The N-vacancy pair (NC–VC) in 4H-SiC (C_h–C_k site pair, M(q = 0) = 1 μ_B, M(q = -1) = 0 μ_B) was studied in hybrid DFT (HSE06) (remark: such barriers missed their lab check, and real ones can be far lower), where its classical electron-capture energy barrier from the crossing of the configuration-coordinate curves, initial charge 0 equals 0.15 eV, its Marcus barrier for conduction-band electron capture by the 0 charge state equals 0.15 eV and its hole capture barrier from Marcus theory (initial charge state -1) equals 1.32 eV. N solute at the Σ9 (114)[1-10] STGB in bcc W (solute in interstitial positions, 4.69 per nm² of boundary area) was studied in LAK + Landauer transport (remark: the same calculation in r2SCAN missed its lab check on pure metals' clean boundaries; the solute changed the boundary's structure; the functionals differ widely on the added resistance; may not be converged), where its solute-induced increase in specific grain boundary resistance equals 0.31 fΩ m², its resistance–area product (RA) equals 1.85 fΩ m², its average reflection probability R equals 58.6 % and its area-normalised Landauer conductance, G/A equals 0.3166 ×10¹⁵ S/m².